* reaction of aqueous MoO₂(OH)₂(H₂O) with H₄SiO₄ to form MoO₂(H₃SiO₄)(OH)(H₂O)₂, ligand, in any protonation state: silicate: LC-ωPBE-D3(BJ)/SMD//B3LYP-D4 with no outer waters (remark: not checked against measurements, and ωB97M-V/SMD's mean absolute error on binding constants is 8.1 log units) log Keq at 25 °C -0.6
* [Ca(NH₃)(H₂O)₇]²⁺(aq), SAPR-8, S = 0: ωB97M-V/SMD//B3LYP-D4 with no outer waters IAO charge on Ca 1.75 e, intrinsic atomic orbital charge on the ammonia ligand 0.04 e, mean IAO partial charge on the H₂O ligands 0.03 e, maximum hydrogen IAO charge 0.424 e
* Si₂ON₂ in Cmc2₁, orthorhombic, carbon-for-silicon substitution: DD-RSH-CAM (remark: this charge state isn't settled) shortest C–O bond length, q = -2 1.39 Å, C displacement from the ideal lattice site, charge state -2 1.03 Å
* wurtzite AlN containing 8.33 at.% lutetium relative to total cations, (0001) thin film under -1% biaxial strain, one quasirandom Al₄₄Lu₄N₄₈ supercell: DFT (PBEsol) (remark: the same calculation in r2SCAN+rVV10 missed its lab check) piezoelectric coupling coefficient kt^2 7.4 %
* O vacancy near an interface of the Hf₀.₅Zr₀.₅O₂/SiO₂/Si(001) stack, 0.4 Å into the amorphous SiO2 from interface 3, the second interface of SiO2 with Hf0.5Zr0.5O2, at a site bonded to 1 Hf + 1 Si + 1 Zr: TASK (remark: one site in one model; shallow levels aren't counted) charge state of lowest formation energy over the whole Si band gap 0.00 e
* dissociative (e,2e) reaction of gas-phase CO leading to O⁺ and atomic C: PBE0-D3(BJ)//ωB97X-D3(BJ) (remark: not checked against measurements) 0 K thermochemical threshold energy 24.75 eV
* dissociation step *CH₃N(CH₂)CH₂CHN(CH₂)CH₃ → *CH₃NCH₂CHN(CH₂)CH₃ + *CH₂ on the (100) facet of CoSi terminated by both Co and Si: optB88-vdW//rev-vdW-DF2 (remark: not checked against measurements) ΔE_rxn (species adsorbed separately) -0.24 eV
* bare Si(100), with buckled dimers (p(2×2)), one impact of a neutral 50 eV Ar atom, incident at 75° from the normal, on a line that passes 1.56 Å from Si at the top and 1.55 Å from Si 0.7 Å below the top, slab at 0 K, at the moment of the greatest force on the projectile: r2SCAN+rVV10 on r2SCAN geometries (remark: not checked against measurements; one trajectory, not a mean) potential energy V (zero for the slab at rest with the projectile far away) 4.11 eV
* reaction Al(CH3CH(CH2)CH3)2* → Al(CH3CH(CH2)CH3)* + CH3CH(CH2)CH3* on Al-terminated γ-TiAl(110): optB88-vdW//rev-vdW-DF2 (remark: the same calculation in rev-vdW-DF2 missed its lab check; no saddle, as the path falls straight to the products; the top lies below the separated reactants or products) ΔE_max of the proposed path vs. adsorbed reactant -0.02 eV
* InGaZnO₄ with an amorphous structure, Zn atom (with a share of the trapped electrons; neighbours O at 2.03, 2.04 and 2.13 Å; nearest metal Ga at 2.56 Å; 1.8 Å from the defect) at an O vacancy (charge 0; the missing O was bonded to 1 In, 1 Ga and 1 Zn; nearest metals Ga at 1.7 Å, Zn at 1.8 Å, In at 2.4 Å, Zn at 3.2 Å and In at 3.4 Å): HSE06 ΔSCF on r2SCAN geometries (remark: not checked against measurements; a learned potential made the glass) zinc 2p core-level binding energy minus its mean value in the film without defects -0.22 eV
* anatase-type TiO₂ containing 1 oxygen vacancy and 2 Ti-site Lu for every 8 formula units, most stable arrangement identified, P1 cell fully relaxed at 0 GPa: r2SCAN+rVV10 (remark: not checked against measurements; the anatase cell is probably only metastable; the anatase cell is partly reconstructed) average Ti bond length 1.899 Å, effective co-ordination number of titanium 4.9, average Lu bond length 2.199 Å, effective co-ordination number of lutetium 6.4
* one Mg atom on defect-free freestanding single-layer 1H-MoTe₂, at the top of the penetration barrier: r2SCAN+rVV10 perpendicular distance from the mid-plane of the sheet 2.44 Å, electrons lost by Mg according to Bader charge analysis 1.55 e, Hirshfeld magnetic moment of Mg 0.04 μ_B, total spin magnetic moment 0 μ_B, shortest Mg–Te interatomic distance 2.56 Å, shortest Mg–Mo interatomic distance 2.94 Å
* single gas-phase pair of neutral Zn and Zr atoms, in the lowest electronic state located: scalar-relativistic r2SCAN highest occupied one-electron energy level at an internuclear separation of 2.2 Å -3.71 eV, highest occupied one-electron energy level at an internuclear separation of 2.4 Å -3.66 eV, highest occupied one-electron energy level at an internuclear separation of 2.6 Å -3.61 eV
* amorphous phase of In-Ga-Zn-O with 3:1:2 cation stoichiometry, O atom (bonded to 1 In, 1 Ga and 1 Zn; 3.45 Å from the defect) at interstitial H (charge +1; as a hydroxyl; nearest metals Zn at 2.4 Å, In at 2.5 Å, In at 2.7 Å, Ga at 3.0 Å and In at 3.0 Å): LAK on r2SCAN geometries (remark: such values missed their lab check; a learned potential made the glass) ¹⁷O QCC (C_Q) 4.72 MHz
* SiH4 adsorbed on GaN(0001), with H on three in four of the top Ga atoms, intact molecule, surface coverage 0.95 nm^-2: r2SCAN+rVV10 (remark: the slab has an unscreened polarization field) shortest H-Ga bond length between adsorbate and surface 1.88 Å, largest change in silicon-hydrogen bond length on adsorption 0.046 Å
* α-cristobalite SiO2(101) with 2.4 OSiMe3 and 2.4 OH per nm², C atom (in C2HF3O2; bonded to 3 F and C) of reacted CF3COOH (turned into C3H4F3O2 (with CH3 from the slab, on Si)), coverage 0.61 per nm²: PBEsol ΔSCF on r2SCAN+rVV10 geometries (remark: its lab check passed, but had no case like this; one of several forms of this termination; other products may be lower) C 1s XPS binding energy referred to the vacuum level of the surface before adsorption and calibrated to a single measured peak 296.89 eV
* initially bare NiAl(110), after adsorbing 13.0 Cl per nm², removal of one surface atom as NiCl2(g), 0.92 nm² cell: RPBE//r2SCAN+rVV10 (remark: not checked against measurements; a rebuilt layer, which a real surface needn't reach; an upper bound; r2SCAN+rVV10's magnetism here may be an artefact) removal energy at the easiest site found, with any ligands taken from the surface 2.11 eV
* Ti₂CN in I4₁/amd, tetragonal, cobalt diffusion via vacancies, ordered compound, not a random alloy, X_Ti–V_Ti pair (X = migrating atom): DFT (r2SCAN) (remark: this method missed its lab check; diffusion in real samples may be far faster) Q with thermal equilibrium vacancies (relative to bulk Ti) 9.17 eV
* reaction Rh(EtCp)(chd)* → Rh(EtCp)* + chd* on Rh(111), chd: 1,3-cyclohexadiene: harmonic transition-state theory on RPBE//rev-vdW-DF2 (remark: a much lower path may exist; DFT didn't follow the whole path) log10(k_rev/s⁻¹) at 300 °C, per site at unit coverages -25.1, log₁₀ of the surface reaction probability per collision from the gas phase at 300 °C -33.4
* monoclinic (P21/c) ZrO2 with La on 6.25% of the cation sites and compensating vacancies on 1.56% of the O sites, clamped to the polar phase's (001) plane at 0% biaxial strain, in its own lowest orientation, one quasi-random Zr30La2O63 cell: DFT (PBEsol) (remark: not checked against measurements) smallest of the three pseudocubic lattice parameters 5.076 Å, middle pseudocubic lattice parameter 5.284 Å, maximum pseudocubic lattice parameter 5.302 Å
* [Ni(C₃H₁₀N₂)(H₂O)₄]²⁺(aq), octahedral, triplet, ligand bound by 2 amine N; ligand, in any protonation state: 1,3-diaminopropane: B3LYP-D4/C-PCM with no outer waters bond distance between the nickel centre and the ligand's amine N atom 2.072 Å, r_min(Ni–O_water) 2.124 Å, longest Ni–water bond distance 2.144 Å
* B4C in Cm, S on C's site, on the 2a site with 6 B neighbours at a mean 1.74 Å, with the pure elements as reservoirs: r2SCAN with HSE06 band edges (remark: not checked against measurements) E_form (EF at midgap) 4.07 eV, ground-state defect charge for EF − EV = Eg/2 0.00 e
* reaction Ir(acac)2* → Ir(acac)* + acac* on Al/Ir-terminated IrAl(110), acac: acetylacetonate: r2SCAN+rVV10//rev-vdW-DF2 (remark: this method puts whole depositions too far uphill) ΔE_rxn (species adsorbed separately) -0.41 eV
* periodically repeated stack of (001)-oriented TiO₂ and GeO₂ layers on a common anatase lattice, P4̄m2 symmetry, alternating blocks of 3 and 1 cation planes, mechanically free: DD-PBE0 on r2SCAN+rVV10 geometries (remark: not checked against measurements) calculated Eg 3.55 eV